Calculated properties

According to r²SCAN+rVV10, a neutral S monovacancy (next to 2 Mn and 1 Pt) in Mn$_{3}$PtS$_{8}$ (R$\bar{3}$m) (24 atoms/cell) has a theoretical HOMO-LUMO energy gap ΔE$_{HL}$ of 0.000 eV.
At the DFT (PBEsol) level, Cd$_{5}$Zn$_{2}$Se$_{3}$Te$_{4}$ (R3m) shows a theoretical HOMO-LUMO energy gap ΔE$_{HL}$ of 0.170 eV.